First-principles data

We ran rev-vdW-DF2 on an ordered monolayer of the amine C10H6F17N (R-NH2 → RNH2*, R = 1H,1H,2H,2H-perfluorodecyl) on clean monoclinic HfO₂(1̄11) (packing density 3.44 molecules/nm², 3 per supercell) (remark: this kind of calculation missed its lab check; such tilts were far too large) and found that its mean tilt angle θ of the tails relative to the surface normal is 25 deg.